DFT results

According to PBEsol, the band of the Si-O stretch of OH bonded to Si (mixed with the bend of OH bonded to Si; motion of the slab's own bonds; the lower in wavenumber of 2 such; 2 modes per cell) at the reacting site before the step O-MoOCl3* + NH3 → O-MoOCl2(NH2)* + HCl (earlier: MoOCl4 binds at O-H and loses Cl as HCl) on α-cristobalite SiO2(101) with 4.9 single silanols per nm² (1.6 nm² cell) (remark: not checked against measurements; less sure, as it couples to atoms that were held) has a per-cell infrared absorption intensity for light polarized normal to the surface of 58 km/mol.